When I incorporated on the Te sublattice (ITe) (site 2 of 2) in Sn₂SSeTe₂ in P3m1 (substitution level 1/8) is calculated with PET-MAD-S 1.6 (machine-learned potential) (remark: doubtful: it includes the strain energy of another functional's geometry), the substitution energy is -0.82 eV.
When the Va<sub>Ni</sub>[0] defect in intermetallic NiAl<sub>2</sub> in P-3m1 (supercell of 27 atoms) is calculated with r2SCAN meta-GGA, the mean outward relaxation of the nearest neighbours around the defect is -0.066 angstrom and the maximum displacement of a host atom from its unrelaxed position is 0.068 angstrom.
When the Va<sub>Mo</sub>[0] defect (next to 3 S and 3 Te) in a sheet of Mo<sub>4</sub>SeS<sub>3</sub>Te<sub>4</sub> (supercell of 36 atoms) is calculated with DFT-LDA (remark: doubtful), the vacuum work function is 5.65 eV.
When the Va<sub>Sb</sub>[0] defect in ordered AlAs<sub>0.5</sub>Sb<sub>0.5</sub> in R3m (supercell of 28 atoms) is calculated with GGA-PBEsol, the mean outward relaxation of the nearest neighbours around the defect is -0.306 angstrom and the maximum displacement of a host atom from its unrelaxed position is 0.635 angstrom.
We ran GGA-PBEsol on a (1 1 1)-oriented surface of Ni (nickel) in Fm-3m (thickness t = 10.0 Å) and found that its surface formation energy is 2.30 J m⁻². Experiment gives Ni (Fm-3m) a mean surface energy of 2.3 J/m².
When the Va<sub>Al</sub>[0] defect in lanthanum bismuth aluminum oxide LaBiAl<sub>2</sub>O<sub>6</sub> in I-42m (supercell of 40 atoms) is calculated with GGA-PBEsol, the mean outward relaxation of the nearest neighbours around the defect is 0.096 angstrom and the maximum displacement of a host atom from its unrelaxed position is 0.561 angstrom.
When the yttrium scandium indium nitride YScIn<sub>2</sub>N<sub>4</sub> in P4/mmm is calculated with GGA-PBE, the density of states N(E) averaged over approximately E<sub>F</sub> ± 0.4 eV is 0.017 states/eV per atom.
When a two-dimensional crystal of hexagonal gallium monosulfide (thickness of 3 layers) is calculated with r2SCAN+rVV10, the electron affinity χ is 3.95 eV.
We ran HSE06@PBE on a (0 1 0)-oriented surface of ordered GeS<sub>0.5</sub>Te<sub>0.5</sub> in Cm (thickness t = 4.0 Å) and found that its theoretical energy band gap is 1.68 eV.
We ran GGA-PBEsol on the Co<sub>i</sub>[0] defect in fluorite-type cobalt disilicide in Fm-3m (Si-rich environment, 24 atoms per supercell) and found that its energy of formation is 1.24 eV.
When a two-dimensional crystal of WSSe in R3m (thickness of 3 layers) is calculated with PBEsol+D3(BJ)-ATM, the cleavage energy E<sub>cl</sub> is 0.83 J m⁻².
When a sheet of GaTeCl in Pnnm (2 layers) is calculated with DFT-LDA, the theoretical energy band gap is 2.27 eV.